Computed values

- tetragonal Ag4 In8 La1 (space group No. 139): r2SCAN mean atoms-in-molecules (AIM) basin volume for La 25.6 Å³, mean atoms-in-molecules (AIM) basin volume for Ag 20.6 Å³, mean atoms-in-molecules (AIM) basin volume for In 23.5 Å³
- orthorhombic Al1 Be1 Na3 O8 Si2 (space group No. 18): r2SCAN + spin-orbit coupling spin splitting of the valence band 0.00 meV, conduction-band spin splitting 0.00 meV
- Sr8Ag2Ga (space group Cm): r2SCAN on-site magnetic moment m_Ga 0.13 Bohr magnetons
- triclinic C₂₀H₁₆Cl₂O₄ (space group No. 2): r2SCAN+rVV10 ΔH_f -0.2 eV per atom